Computed values

tetragonal phase of HfO2 (space group P42/nmc) with N and H substituted on 3.12% and 3.12% of the anion sites, respectively, Hf32O60N2H2 supercell, zero stress | HSE06 (remark: not checked against measurements; the tetragonal cell is distorted, and is tetragonal only on average) | shortest cell edge in the pseudocubic setting 5.065 Å | intermediate-length cell edge in the pseudocubic setting 5.077 Å | largest pseudocubic lattice parameter 5.198 Å
wurtzite AlN (#186), complex formed by N-site O and Al-site Ti, charge 0, spin 1, about Cs symmetry, nucleus: Al with 4 N at 1.85 to 1.92 Å, 2.98 Å from the atom with the most spin, mean of 2 alike | r2SCAN on HSE06 geometries (remark: the isotropic part lacks core polarization) | ²⁷Al Fermi contact coupling A_iso 7.63 MHz | axial part b of the aluminum-27 hyperfine interaction (A∥ = A_iso + 2b) 0.40 MHz
amorphous oxide with a metal composition of In:Ga:Zn = 5:1:6, O atom (bonded to 2 In and 1 Zn at 1.94 to 2.18 Å), defect-free, melt-quenched sample 5 | r²SCAN (remark: such values missed their lab check; a learned potential made the glass) | electric quadrupole coupling constant C_Q of the O-17 nucleus 3.07 MHz | asymmetry ηQ of the quadrupole coupling tensor 0.83
zinc blende GaAs (#216), Co interstitial, minimum-energy configuration at every charge state | r²SCAN | elastic dipole P at charge +1, Fermi level at the valence band maximum, with Pij = P δij (positive for expansion of the host) 3.0 eV
amorphous Ga-Zn oxide (Ga:Zn = 5:1), O atom (bonded to 3 Ga; 2.58 Å from the defect) at interstitial H (charge -1; as a hydroxyl; nearest metals Zn at 2.5 Å, Ga at 2.5 Å, Zn at 2.6 Å, Ga at 2.8 Å and Ga at 3.0 Å) | LAK on r2SCAN geometries (remark: such values missed their lab check; a learned potential made the glass; metals trap two of the electrons) | electric quadrupole coupling constant C_Q of the O-17 nucleus 6.45 MHz
polar orthorhombic (Pca21) HfO2 with Ca on 3.12% of the cation sites and W on 3.12% of the cation sites, stress-free, one quasi-random Hf30CaWO64 cell, single domain, axis 1 the long one and 3 along the polarization as counted from fluorite | r2SCAN+rVV10 (remark: not checked against measurements) | C44 95 GPa | C55 94 GPa | C66 135 GPa
alpha-GaN, complex formed by N-site F and Ga-site Ge, total magnetic moment 0 μB for q = +3 and 1 μB for q = +2 | DD-r2SCAN (remark: one charge is never the lowest (negative U); the pair isn't bound at some charges; such values missed their lab check) | Franck–Condon relaxation energy in charge state +3 after a vertical transition from charge state +2 1.45 eV
SiCl3CH2CHCH2 on the Ni/Si-terminated NiSi(010) surface (b < a < c setting) | RPBE//rev-vdW-DF2 (remark: the same calculation in rev-vdW-DF2 missed its lab check) | adsorption energy E_ads (negative = bound) -0.70 eV | E_form using CH4, SiH4, HCl and H2 gases as references 0.42 eV
amorphous oxide with a metal composition of In:Ga:Zn = 2:1:1, O atom (bonded to 1 In and 2 Ga; 2.98 Å from the defect) at an O vacancy holding one H (charge +1; as H on metal; the missing O was bonded to 1 In and 2 Ga; nearest metals Ga at 1.7 Å, Ga at 2.2 Å, In at 2.3 Å, In at 3.0 Å and Zn at 3.4 Å) | r²SCAN (remark: such values missed their lab check; a learned potential made the glass) | electric quadrupole coupling constant C_Q of the O-17 nucleus -4.63 MHz | asymmetry ηQ of the quadrupole coupling tensor 0.34
(CH3)3CNH2 adsorbed on Rh(111) precovered with 1.9 (MeCp) per nm², 1.57 nm² cell | RPBE//rev-vdW-DF2 (remark: the same calculation in rev-vdW-DF2 missed its lab check on clean surfaces) | adsorption energy E_ads (negative = bound) 0.15 eV
C_O point defect close to the interface of amorphous HfO2 on amorphous InGaZnO4, d_int = 3.7 Å (in a-InGaZnO4, from interface #2) | HSE06 (remark: one site in one model; one charge is only metastable; the glass itself may hold the carrier; includes a wider rearrangement of the stack; an unsure charge correction; this method missed its lab check) | Fermi level above the amorphous InGaZnO4 VBM at which charge states +6 and +4 have equal formation energy 2.64 eV
bare (010) face of beta-Ga2O3, C atom (in C4F5; bonded to F and C, and to O of the surface) of reacted hexafluorobutadiene (split into F (on Ga) and C4F5 (on Ga and O)), coverage = 0.73/nm2 | PBEsol ΔSCF on r2SCAN+rVV10 geometries (remark: its lab check passed, but had no case like this; the surface is metastable, as it has a lower form; other products may be lower; less sure, as electrons probably drifted into a level that the hole pulls down) | EB(C 1s) (adsorbate-free surface E_vac = 0, calibrated to one experimental line) 295.10 eV
amorphous In-Ga-Zn oxide (In:Ga:Zn = 1:3:2), O atom (bonded to 2 Ga and 1 Zn at 1.84 to 1.94 Å), defect-free, quenched sample 8 | r²SCAN (remark: such values missed their lab check; a learned potential made the glass) | electric quadrupole coupling constant C_Q of the O-17 nucleus 5.99 MHz | asymmetry ηQ of the quadrupole coupling tensor 0.40
Si0.5Ge0.5(100)-(2×1), with one H on each dimer atom, Cl atom (bonded to Ta; Cl-Ta 2.26 Å) of intact adsorbed TaCl5, coverage 0.82 per nm² | r2SCAN ΔSCF on r2SCAN+rVV10 geometries (remark: its lab check passed, but had no case like this; one random arrangement of the alloy) | EB(Cl 2p3/2) (adsorbate-free surface E_vac = 0, calibrated to one experimental line) 204.38 eV
non-crystalline MgSiO3, reaction Mg-O + H2 → Mg-H + H-O of one molecule with one Mg-O bond, average of 3 typical bonds | PBE0-D3(BJ) on r2SCAN+rVV10 geometries (remark: barely checked against measurements; a learned potential made the glass; probably about 0.2 eV too low, to judge by coupled cluster on molecules; the search is unsure in glasses with a metal; many such bonds gave no path; at some sites the attacked bond doesn't fully break; at some sites a higher saddle may lie on the way) | transition state energy ETS (referenced to the free gas and pristine glass) 2.14 eV
layered hexagonal (held flat) AlN with Be on 8.33% of the cation sites and Ti on 8.33% of the cation sites, stress-free, one quasi-random Al40Be4Ti4N48 cell | r²SCAN (remark: the same calculation in HSE06 missed its lab check) | calculated bandgap (counting any defect levels) 1.47 eV